HISS predicts that a Ga dangling bond (backed by three N) near the interface of SiO2 on the polar faces of GaN (0.7 Å into the GaN from interface 1, the Ga face, (0001), of GaN against SiO2, total charge 0, reaction: among the atoms of Ga-H + HF, a step that breaks Ga-O and F-H and forms Ga-F and H-H) (remark: one path at one site in one model; a more direct path may be much lower; the H2 is bound to the site; an end point may not be fully relaxed; the top is that of the reactants' approach, before the bond breaks; more than one step, with one saddle converged; not checked against measurements) has a TS energy vs. isolated neutral passivated site + HF(g) of 0.24 eV.